DFT results

Calculations on a neutral Cl interstitial in Cs2ClI in R-3m (28-atom cell, from the pure elements) with DFT (LDA) yield a formation energy of 0.20 eV.
Calculations on a 2D sheet of CdI2-type nickel(IV) oxide (2-layer stack) with r2SCAN+rVV10 yield a calculated VBM–CBM gap of 1.48 eV.
With WC, we obtain for a (010) slab of scandium gallium nitride Sc2GaN3 in Immm (6.7 Å thin film) (remark: doubtful: it includes the strain energy of another functional's geometry) a surface energy of 1.11 J m-2.
Calculations on calcite-type indium(III) borate with DFT-PBE yield a static dielectric constant κ of 10.2.